Q: What does PBEsol give for ordered HfPtGe0.5Sn0.5 (R3m, No. 160)?
A: The elastic Debye temperature is 279.7 K.

Task: estimate the PBEsol result for SrBi2S4 (Cmcm).
Answer: elastic Debye temperature 234.2 K

Task: estimate the PBEsol result for NaInS2 (I-42d).
Answer: elastic Debye temperature 187.4 K

Q: What does HSE06 give for As2In4NP (P-42m, No. 111)?
A: The elastic Debye temperature is 280.8 K.

Task: estimate the LDA result for B2CSe (I-42d, No. 122).
Answer: elastic Debye temperature 964.9 K

Q: What does PBEsol give for PdPtSr2 (R3m, No. 160)?
A: The elastic Debye temperature is 140.5 K.

Q: What does HSE06 give for MnAlSn (I4mm)?
A: The elastic Debye temperature is 483.5 K.

Q: What does PBEsol give for Ba2AgSb (R3m)?
A: The elastic Debye temperature is 128.0 K.

Task: estimate the HSE06 result for AuBi3Ni (P21/m, No. 11).
Answer: elastic Debye temperature 131.1 K

Q: What does PBEsol give for Br6CaLi2Mg (R3, No. 146)?
A: The elastic Debye temperature is 214.3 K.

Q: What does PET-OMat-S (machine-learned potential) give for Fe2NScV (P4/mmm, No. 123)?
A: The elastic Debye temperature is 442.5 K.

Task: estimate the r2SCAN result for InLu2O6Sn3 (C2/m, No. 12).
Answer: elastic Debye temperature 333.1 K